Computed values

- fluorinated wurtzite ZnO(10-10) with 11.9 F/nm², reaction Zn* + 2 F* + 2 HBr(g) → Zn vacancy + ZnBr2(g) + 2 HF(g) at a top Zn atom (originally bonded to 4 F and 1 O), simulation cell with a 1.34 nm² cross-section parallel to the surface: rev-vdW-DF2//r²SCAN+rVV10 (remark: r2SCAN+rVV10 missed its lab check on which materials etch; the surface is metastable, as it has a lower form) overall reaction energy per removed atom 0.68 eV
- amorphous Al2O3 (7.2 F nm⁻²), reaction Al* + 3 F* + 3 Hacac(g) → Al vacancy + Al(acac)3(g) + 3 HF(g) at a top Al atom (originally bonded to 2 O and 2 F), simulation cell with a 1.11 nm² cross-section parallel to the surface: RPBE//r²SCAN+rVV10 (remark: r2SCAN+rVV10 missed its lab check on which materials etch; one patch of a glass that a learned potential made; the surface is metastable, as it has a lower form) overall reaction energy per removed atom 1.55 eV
- bulk Mo in Im-3m, etch reaction Mo(s) + 3 Hacac(g) → Mo(acac)3(g) + 1.5 H2(g): RPBE//r²SCAN+rVV10 (remark: only r2SCAN+rVV10 has a lab check's verdict) overall reaction energy per removed atom -0.05 eV
- LaCl3(s) in P63/m, etch reaction LaCl3(s) + HI(g) → LaCl2I(g) + HCl(g): rev-vdW-DF2//r²SCAN+rVV10 (remark: only r2SCAN+rVV10 has a lab check's verdict) overall reaction energy per removed atom 3.24 eV
- ZrF4(s) in C2/c, etch reaction ZrF4(s) + 3 HI(g) → ZrFI3(g) + 3 HF(g): RPBE//r²SCAN+rVV10 (remark: only r2SCAN+rVV10 has a lab check's verdict) overall reaction energy per removed atom 1.44 eV
- alpha-AlF3 (01-12) slab with one surplus AlF3 formula unit on the surface, reaction Al* + 3 F* + 3 CH3SH(g) → Al(SCH3)3(g) + 3 HF(g) at the added Al atom (originally bonded to 5 F), simulation cell with a 1.92 nm² cross-section parallel to the surface: HSE06-D3(BJ)//r²SCAN+rVV10 (remark: r2SCAN+rVV10 missed its lab check on which materials etch) overall reaction energy per removed atom 5.14 eV
- anatase TiO2(101) fluorinated to 10.3 F per nm², reaction Ti* + 4 F* + 2 Al(CH3)3(g) → Ti vacancy + TiF2(CH3)2(g) + 2 AlF(CH3)2(g) at a top Ti atom (originally bonded to 4 O and 2 F), simulation cell with a 1.16 nm² cross-section parallel to the surface: RPBE//r²SCAN+rVV10 (remark: r2SCAN+rVV10 missed its lab check on which materials etch) overall reaction energy per removed atom 1.37 eV
- fluorinated β-phase Ga2O3(010) with 11.6 F per square nanometre, reaction Ga* + 3 F* + THF(g) → Ga vacancy + GaF3(THF)(g) at a top Ga atom (originally bonded to 3 F and 2 O), simulation cell with a 1.37 nm² cross-section parallel to the surface: HSE06-D3(BJ)//r²SCAN+rVV10 (remark: not checked against measurements; the surface is metastable, as it has a lower form) overall reaction energy per removed atom 2.99 eV
- (100)-oriented NiO with a clean surface, reaction Ni* + 2 HCl(g) + 2 NMe3(g) → Ni vacancy holding 2 H + NiCl2(NMe3)2(g) at a top Ni atom (originally bonded to 5 O), simulation cell with a 1.38 nm² cross-section parallel to the surface: RPBE//r²SCAN+rVV10 (remark: not checked against measurements) overall reaction energy per removed atom -1.23 eV
- F-covered monoclinic ZrO2(-111), 18.0 F atoms/nm², reaction Zr* + 4 F* + 2 SiCl4(g) → Zr vacancy + ZrF2Cl2(g) + 2 SiFCl3(g) at a top Zr atom (originally bonded to already come out onto the surface, 6.4 Å from its site, and has 6 F), reconstructed surface, 1.33 nm² cell: RPBE//r²SCAN+rVV10 (remark: r2SCAN+rVV10 missed its lab check on which materials etch; the surface has many rebuilt forms, and lower ones may exist; the surface is metastable, as it has a lower form) overall reaction energy per removed atom 0.45 eV
- ZrF4(s) in C2/c, etch reaction ZrF4(s) + 2 NH3(g) → ZrF2(NH2)2(g) + 2 HF(g): rev-vdW-DF2//r²SCAN+rVV10 (remark: only r2SCAN+rVV10 has a lab check's verdict) overall reaction energy per removed atom 4.36 eV
- HfF4(s) in C2/c, etch reaction HfF4(s) + NH3(g) → HfF4(NH3)(g): HSE06-D3(BJ)//r²SCAN+rVV10 (remark: only r2SCAN+rVV10 has a lab check's verdict) overall reaction energy per removed atom 1.32 eV
- MgO(s) in Fm-3m, etch reaction MgO(s) + 2 CH3OH(g) → Mg(OCH3)2(g) + H2O(g): HSE06-D3(BJ)//r²SCAN+rVV10 (remark: only r2SCAN+rVV10 has a lab check's verdict) overall reaction energy per removed atom 3.47 eV
- AgCl(100), reaction Ag* + Cl* + SMe2(g) → Ag vacancy + AgCl(SMe2)(g) at a top Ag atom (originally bonded to 4 Cl), simulation cell with a 1.81 nm² cross-section parallel to the surface: rev-vdW-DF2//r²SCAN+rVV10 (remark: not checked against measurements; the whole slab distorted, so it may not be the real surface) overall reaction energy per removed atom 0.94 eV
- CoCl2(s) in R-3m, etch reaction CoCl2(s) + en(g) → CoCl2(en)(g) (en = ethylenediamine): HSE06-D3(BJ)//r²SCAN+rVV10 (remark: only r2SCAN+rVV10 has a lab check's verdict) overall reaction energy per removed atom 0.20 eV
- MgCl2(s) in R-3m, etch reaction MgCl2(s) + 2 H2(g) → MgH2(g) + 2 HCl(g): r²SCAN+rVV10 overall reaction energy per removed atom 6.61 eV